First-principles data

[r2SCAN with spin–orbit coupling] C28H37N3O9 in P1: bandgap (r2SCAN, SOC included) = 2.20 eV
[r2SCAN with spin–orbit coupling] Rb₂La₂CeS₆ in C2/m: bandgap (r2SCAN, SOC included) = 1.37 eV
[r2SCAN with spin–orbit coupling] CsLaSiSe₄ in P2₁: bandgap (r2SCAN, SOC included) = 2.64 eV
[r2SCAN with spin–orbit coupling] C₁₀H₁₆N₂O₈Pd in P1: bandgap (r2SCAN, SOC included) = 2.96 eV